Calculated properties

r²SCAN gives LaFeCo3B in P6/mmm an optical reflectivity R at 450 nm of 55 %, an optical reflectivity R at 550 nm of 57 %, an optical reflectivity R at 633 nm of 54 % and an optical reflectivity R at 650 nm of 54 %.